| compound | symmetry | case | functional | remark | defect formation enthalpy ΔHf [eV] |
|---|---|---|---|---|---|
| WMoS2Te2 | - | neutral W vacancy in a sheet, 36-atom cell, from the pure elements | HSE06 | - | 5.10 |
| Ba₂Mg₂Ga | C2/c, monoclinic | neutral Gaᵢ, 40-site supercell, all Δμ = 0 relative to the elemental phases | HSE06 | doubtful: it includes the strain energy of another functional's geometry | 0.33 |
| Pt2NiCu5 | Pmmm | neutral Cu vacancy (site 3 of 4), 32-atom cell, from the pure elements | r2SCAN+SOC | doubtful: it includes the strain energy of another functional's geometry | 1.34 |
| CsKSeF₆ | P312, trigonal | neutral Hᵢ, 27-site supercell, all Δμ = 0 relative to the elemental phases | PBEsol | - | 2.31 |
| SrCuP | P6̄m2, hexagonal | neutral V_P, 24-site supercell, all Δμ = 0 relative to the elemental phases | PET-OMAD-S (machine-learned potential) | - | 3.55 |
| Sr₂Pd₄CuSi₃ | P4̄m2, tetragonal | neutral Cu_Si (5-fold site), 30-site supercell, all Δμ = 0 relative to the elemental phases | PBEsol | - | 1.39 |
| NbV2 | Fd-3m | neutral H interstitial, 24-atom cell, Nb-rich | vdW-DF-cx | doubtful: it includes the strain energy of another functional's geometry | -0.72 |
| Hf2GaN | R3m | neutral Ga-on-Hf antisite (site 1 of 2), 28-atom cell, from the pure elements | PBEsol | - | 2.82 |
| K2Pb2AsSb | P3m1 | neutral Sb vacancy, 24-atom cell, from the pure elements | r2SCAN | doubtful | 1.76 |
| Y₂RhPt₅ | Pbam, orthorhombic | neutral Pt_Y, 32-site supercell, all Δμ = 0 relative to the elemental phases | MACE-MPA-0 (machine-learned potential) | - | 4.20 |
| Sr₂Ca₃LaTe₆ | C2/m, monoclinic | neutral La_Sr, 36-site supercell, all Δμ = 0 relative to the elemental phases | PET-MAD-S 1.6 (machine-learned potential) | - | 0.95 |
| TiCoNiZn | F4̄3m, cubic | neutral Zn_Ti, 32-site supercell, all Δμ = 0 relative to the elemental phases | PBEsol | - | 0.93 |
| Sn2Ge2STe3 | Pm | neutral S-on-Te antisite (next to 2 Ge and 1 Sn), 32-atom cell, from the pure elements | PET-MAD-S 1.6 (machine-learned potential) | doubtful: it includes the strain energy of another functional's geometry | -0.35 |
| Nb₂Pt₃S₆Se₄ | P3m1, trigonal | neutral V_S (site 3 of 6), 45-site supercell, all Δμ = 0 relative to the elemental phases | vdW-DF3-opt2 | doubtful: it includes the strain energy of another functional's geometry | 1.98 |
| InGa₄AlSb₆ | P2, monoclinic | neutral V_Sb (next to 1 Al, 2 Ga and 1 In), 24-site supercell, all Δμ = 0 relative to the elemental phases | PET-OMAD-S (machine-learned potential) | - | 2.45 |
| Ti₃WMo₂B₄ | Amm2, orthorhombic | neutral Mo_Ti (10-fold site), 30-site supercell, all Δμ = 0 relative to the elemental phases | HSE06 | doubtful: it includes the strain energy of another functional's geometry | 0.00 |
| LaScGa₂ | Fm3̄m, cubic | neutral V_Ga, 32-site supercell, all Δμ = 0 relative to the elemental phases | HSE06 | doubtful: it includes the strain energy of another functional's geometry | 1.32 |
| Si₄C | C2, monoclinic | neutral V_Si (site 2 of 5), supercell size: 40 atoms, chemical potential limit: Si-rich | rSCAN | doubtful: it includes the strain energy of another functional's geometry | 3.27 |
| Zn₇Ga₃ | P1̄, triclinic | neutral V_Zn (site 2 of 4), supercell size: 30 atoms, chemical potential limit: Zn-rich | HSE06 | doubtful: it includes the strain energy of another functional's geometry | 0.10 |
| MgNbPt₂ | P4/mmm, tetragonal | neutral V_Nb, 32-site supercell, all Δμ = 0 relative to the elemental phases | vdW-DF3-opt2 | doubtful: it includes the strain energy of another functional's geometry | 2.79 |
| Cd₄ZnSe₄Te | Cm, monoclinic | neutral V_Se (site 2 of 4), 30-site supercell, all Δμ = 0 relative to the elemental phases | HSE06 | doubtful: it includes the strain energy of another functional's geometry | 3.04 |
| Sc₄Ir₃Ag | P4/mmm, tetragonal | neutral V_Ag, 32-site supercell, all Δμ = 0 relative to the elemental phases | PBEsol | - | 1.20 |
| Pd₅AuIn₄ | P4/mmm, tetragonal | neutral V_Pd (next to 4 Au, 4 In and 6 Pd), 40-site supercell, all Δμ = 0 relative to the elemental phases | r2SCAN | - | 0.88 |
| Sc3O | P63/mcm | neutral Sc interstitial, 24-atom cell, O-rich | SevenNet-l3i5 (machine-learned potential) | - | 5.50 |
| SrBeSbH | P3m1, trigonal | neutral Beᵢ, 72-site supercell, all Δμ = 0 relative to the elemental phases | PET-OMat-S (machine-learned potential) | - | 2.25 |
| ordered Cs₀.₅Li₀.₅I | P4/nmm, tetragonal | neutral V_I (6-fold site), 64-site supercell, all Δμ = 0 relative to the elemental phases | HSE06 | doubtful: it includes the strain energy of another functional's geometry | 3.80 |
| Rb₂MgCdF₆ | P4/mmm, tetragonal | neutral V_Cd, 40-site supercell, all Δμ = 0 relative to the elemental phases | r2SCAN+D3(BJ)-ATM | doubtful | 8.65 |
| SrCaZn₂As₃ | P1̄, triclinic | neutral Zn_Ca, 28-site supercell, all Δμ = 0 relative to the elemental phases | PET-OMat-S+D3(BJ) (machine-learned potential) | - | 3.21 |
| Cu₂TeCl₆ | - | neutral Cu_Te in a sheet, 36-site supercell, all Δμ = 0 relative to the elemental phases | GAM | doubtful: it includes the strain energy of another functional's geometry | 1.17 |
| La2Pd4P3 | C2 | neutral P vacancy (6-fold site), 36-atom cell, from the pure elements | r2SCAN | - | 2.90 |
| ScAgCuAl | F4̄3m, cubic | neutral Ag_Al, 32-site supercell, all Δμ = 0 relative to the elemental phases | r2SCAN | - | 0.94 |
| HfCrAl₄ | Pmma, orthorhombic | neutral V_Cr, 24-site supercell, all Δμ = 0 relative to the elemental phases | HSE06 | doubtful: it includes the strain energy of another functional's geometry | -0.88 |